{"compound": "MgYAuAg", "system": "(110) film, thickness ≈ 7 Å, Hg substituted for the outermost Ag", "method": "DFT-HSE06", "theoretical band gap [eV]": 0.00}
{"compound": "Sr2GeAs2", "space_group": "P21/c", "method": "DFT-r2SCAN", "ρ_calc [g/cc]": 4.723, "average distance from each atom to its closest neighbor [angstrom]": 2.685, "a-axis lattice constant [angstrom]": 8.446, "lattice parameter b [angstrom]": 9.294, "unit-cell parameter c [angstrom]": 7.402, "conventional unit cell angle β [°]": 105.7}